Simulation summary

Calculations on strontium yttrium copper oxide (SrYCu2O5) (space group P4/mmm) with DFT (r2SCAN) yield a minimum Cu–O interatomic distance of 1.93 Å, a minimum Y–O interatomic distance of 2.38 Å and a minimum Sr–O interatomic distance of 2.70 Å.